Calculated properties

Calculations on CsRb<sub>2</sub>InBr<sub>2</sub>Cl<sub>2</sub> (P2/m, No. 10) with SCAN+rVV10 yield an electron effective mass of 0.73 electron masses.
Calculations on CaZnGeSe<sub>4</sub> (I-4, No. 82) with LDA yield an electron effective mass of 0.28 electron masses.
Calculations on Cu2HgSiSe4 (I-42m) with HSE06 yield an electron effective mass of 0.11 electron masses.
Calculations on InAl<sub>3</sub>P<sub>2</sub>Sb<sub>2</sub> (P3m1, No. 156) with HSE06 yield an electron effective mass of 0.22 electron masses.